Q: What does hybrid DFT (HSE06) give for Re adatom on free-standing monolayer 2H-WS2 (remark: the same atoms are lower as another defect; such sites, shapes and spins missed their lab check)?
A: The out-of-plane height of Re above the monolayer's outer atomic plane in the 0 charge state is 1.26 Å, the Re Bader charge, charge state 0 is 0.55 e, the μ_spin, net, at charge -1 is 2 μB, the d(Re–S) to the nearest neighbour at q = -1 is 2.21 Å, the out-of-plane height of Re above the monolayer's outer atomic plane in the -1 charge state is 1.12 Å and the Re Bader charge, charge state -1 is 0.48 e.